Within one-shot HSE06 on r2SCAN+rVV10 orbitals and geometries, a freestanding (001)-oriented nonpolar Pbcn Hf$_{0.5}$Zr$_{0.5}$O$_{2}$ thin film with a thickness of 5 cation layers (indexing cell: 5.0 × 5.7 × 5.2 Å, cation order: alternating Hf/Zr planes, adsorbates: none) (remark: not checked against measurements; the k-mesh can miss a band edge) is found to have an IP (average of both sides) of 7.56 eV, an E$_{vac}$ − E$_{CBM}$ averaged over both faces of 2.40 eV and a calculated energy gap (counting any surface states) of 5.17 eV.
Within one-shot HSE06 on r2SCAN+rVV10 orbitals and geometries, a freestanding ZrO$_{2}$ membrane with (001) faces and 5 cation layers, derived from the tetragonal P42/nmc polymorph (indices in the a, b, c = 3.6, 3.6, 5.2 Å setting, adsorbate-free) (remark: this method missed its lab check; the k-mesh can miss a band edge) is found to have an ionization energy (IE) from the bulk VBM to the mean vacuum level of the two faces of 8.80 eV.
a free-standing (001) slab of polar orthorhombic (Pca21) HfO$_{2}$ with 6 cation layers (c as the polar axis, O exchanged for F on the negative surface and F⁻ adsorbed on the positive surface, 3 of each per 1×2 cell of area 52 Å²) was studied in r2SCAN+rVV10 (remark: the same calculation in HSE06 missed its lab check; it may have no barrier to the lower form; only metastable; the k-mesh can miss a band edge), where its ionization energy from the bulk VBM at the positive polar surface equals 7.74 eV and its ionisation potential from the bulk valence band maximum at the negatively polarised face equals 8.33 eV.